Simulation summary

When the (001) surface of LaFeAl4 (space group Pmma) (13.8 Å film) is calculated with optPBE-vdW, the WF is 3.23 eV.
When Bi1 C2 Ge1 Hf4(112̄0) surface (space group P6̄m2) (8.3 Å film) is calculated with DFT-HSE06, the WF is 3.86 eV.